First-principles data

According to PET-OMat-S (machine-learned potential), orthorhombic In₆PSb₅ [C222, orthorhombic] (at a pressure of 2 GPa) has a min. optical phonon freq. at Γ (imag. as negative) of 31.91 cm-1. According to PBEsol, tetragonal Cu₄Sn [I4/m, tetragonal] (biaxially strained by +1.6% in the (001) plane) has a min. optical phonon freq. at Γ (imag. as negative) of 102.5 cm-1. According to optB88-vdW, Ge2SSe [I41/amd] has a min. optical phonon freq. at Γ (imag. as negative) of -128.4 cm-1. At the r2SCAN level, FeGe2 [I4/mcm] (+2.4% biaxial strain in the (110) plane) shows a min. optical phonon freq. at Γ (imag. as negative) of 116.3 cm-1.